Calculations on NaCl-type MgSe with strained cells' stresses (r²SCAN+rVV10) yield a longitudinal modulus, as AMSET was given it of 132 GPa.
With r²SCAN, we obtain for RbSn (I41/acd) (temperature: 600, carriers: holes, doping: 19) a longitudinal modulus, as AMSET was given it of 24 GPa.